First-principles data

Formula, Symmetry, Functional, Contrast of the reflectance between polarisations at 1064 nm [points]
Cu4Se3S, P3m1, r2SCAN+rVV10, 3